With GGA-PBEsol, we obtain for SrC2N2Se2 (space group C2/c) a cell parameter a of 10.40 Å, a lattice parameter b of 6.675 Å, a lattice parameter c of 8.115 Å, a crystal density of 3.507 g cm⁻³, a mean distance to the closest neighbouring atom of 1.567 Å and a β angle of the conventional unit cell of 90.23 deg.
With GGA-PBE, we obtain for SnSi3O8 (space group C2) a cell parameter a of 7.332 Å, a lattice parameter b of 7.302 Å, a lattice parameter c of 7.342 Å, a crystal density of 2.796 g cm⁻³, a mean distance to the closest neighbouring atom of 1.657 Å and a β angle of the conventional unit cell of 90.44 deg.